{"formula": "Si", "case": "substitutional Zn impurity next to Cu at an interstitial site, charge +1, spin 1, about C3v symmetry, nucleus: Si with 4 Si at 2.35 Å, 3.83 Å from the atom with the most spin, mean of 3 alike", "xc": "PBEsol on HSE06 geometries", "remark": "the ground state is unsure; probably depends on the cell's size", "∫(ρ↑ − ρ↓) dV over the atom's Voronoi cell [electrons]": 0.026}